DFT results

P3Te4Y8Zn (#166), neutral vacant yttrium site (next to 3 P and 3 Te), 32-atom cell, chemical potentials of the pure elements | GGA-PBEsol | E_form 3.6 eV
Cu2HgSnTe4 (#121), iron dopant on a copper site, substitution level 1/8 | GGA-PBEsol | substitution energy 0.9 eV
NbZn3Zr4 (#123), tantalum dopant on a niobium site, substitution level 1/4 | HSE | substitution energy 0.1 eV
Fe3Hf2Sn (#194), neutral iron antisite on the tin site, 36-atom cell, chemical potentials of the pure elements | r²SCAN | E_form 0.1 eV
AlRh9V2 (#123), neutral vacant vanadium site, 48-atom cell, chemical potentials of the pure elements | DFT-LDA (remark: doubtful: it includes the strain energy of another functional's geometry) | E_form 4.3 eV
La5AgIn4 (P4/mmm), (110) surface, 10.4 Å film | r²SCAN | ⟨dNN⟩ 3.294 Å | film thickness (nucleus to nucleus) 8.405 Å | smallest interatomic separation 3.116 Å
F4K2O2Ru (#12), chlorine dopant on an oxygen site, substitution level 1/8 | HSE12 | calculated maximum bandgap in the neighbourhood of the Fermi energy 3.250 eV | calculated gap between the highest occupied and lowest unoccupied levels 3.250 eV | total spin moment ms of the cell 3 μ_B | maximum spin magnetic moment on a single atom 1.907 μ_B
Fe2InNb(110) (#225), 4.3 Å thick | GGA-PBEsol | vacuum work function 4.3 eV
BaBiCu(11-20) (#187), 4.6 Å thick | r²SCAN+SOC | electron affinity (EA) 2.4 eV
In2NiO6Sn (#146) | BEEF-vdW | maximum spin magnetic moment on a single atom 1.578 μ_B
CuO14S2Te2Y2 (#2) | SevenNet-l3i5 (machine-learned potential) | ΔHf -1.8 eV atom⁻¹
CuS2Sc4Se (#10) | GGA-PBEsol | DOS near EF (about ±0.4 eV) 0.554 states/eV per atom
Zr3HfTi2Ge2P (Amm2) | r²SCAN | volume per atom 18 Å³/atom
TiCoAl (I4mm), (100) surface, 4.2 Å film | BEEF-vdW | net magnetization 0.5 μB/atom
CuSc2Se (#11), tellurium dopant on a selenium site, substitution level 1/8 | r²SCAN+SOC | DOS near EF (about ±0.4 eV) 0.675 states/eV per atom
Sc2SiS, (11-20) film, about 7 Å thick ({110} on the underlying cubic axes) | GGA-PBEsol | vacuum work function 3.9 eV